First-principles data

Crystal, Theory, Remark, Energy of the doublet relative to the sextet [kJ/mol]
gaseous MnCp2, PBE0-D3(BJ), a ground state's spin is unsure, 27.9